| Formula | Case | Method | Remark | Result |
|---|---|---|---|---|
| Al in place of one Ti atom 0.2 Å below the Si/Ti-terminated Ti5Si3(0001) surface | - | BEEF-vdW on rescaled rev-vdW-DF2 geometries | the same calculation in rev-vdW-DF2 missed its lab check on pure metals | Al_Ti defect formation energy with chemical potentials from solid Al and solid Ti 0.16 eV |
| C substituting for one Ru atom 3.9 Å beneath the stepped Ru(10-15) surface | C moves off-site on relaxation | RPBE on rescaled rev-vdW-DF2 geometries | the same calculation in rev-vdW-DF2 missed its lab check on pure metals | ΔE for host + CH$_{4}$(g) → host with C in place of one Ru + 2 H$_{2}$(g) + Ru(s) 4.38 eV |
| W-site Mo in amorphous W$_{2}$N | site average | PBEsol on r2SCAN geometries | not checked against measurements; a learned potential made the glass | formation energy of the substitutional atom, bulk Mo and W references -0.14 eV |
| Si in place of one Ti atom 1.0 Å below the Si-terminated C49-TiSi2(021) surface | axes a < c < b | rev-vdW-DF2 | this method missed its lab check on pure metals; the real surface would probably be partly covered by its own adatoms | Si_Ti defect formation energy with chemical potentials from solid Si and solid Ti 2.72 eV |
| Cl in place of one Ti atom 4.2 Å below the TiN(100) surface | - | rev-vdW-DF2 | this method missed its lab check on pure metals; run without spin, though it may be magnetic | substitution energy of Cl for Ti (Cl referenced to gas-phase HCl minus ½ H$_{2}$, Ti to solid Ti) 8.76 eV |
| Mg in place of one Cu atom 5.4 Å below the Cu(100) surface | - | rev-vdW-DF2 | this method missed its lab check on pure metals | Mg_Cu defect formation energy with chemical potentials from solid Mg and solid Cu -0.13 eV |
| one Ru atom filling a single Nb vacancy 3.3 Å beneath the Si-terminated (10-12) facet of NbSi$_{2}$ | - | rev-vdW-DF2 | this method missed its lab check on pure metals | Ru_Nb defect formation energy with chemical potentials from solid Ru and solid Nb 0.52 eV; E$_{segr}$ from a like site at 4.1 Å depth to this site (negative if exothermic) -0.23 eV |
| O substituting for one Ni atom at a depth of 0.5 Å in Ni/Si-terminated NiSi(111) | axis convention b < a < c, O relaxes away from the substitutional site | BEEF-vdW on rescaled rev-vdW-DF2 geometries | the same calculation in rev-vdW-DF2 missed its lab check on pure metals | substitution energy with O referenced to gas-phase H$_{2}$O minus H$_{2}$ and Ni to ferromagnetic bulk Ni 0.21 eV |